DFT-LDA run on InGa₂As₂Sb in I-4m2, no. 119, (100) slab, film thickness 6.3 Å finished: EA = 4.7 eV
SCAN run on TlCdSbCl₆ in P312, no. 149, (11-20) slab, film thickness 6.8 Å finished: EA = 3.5 eV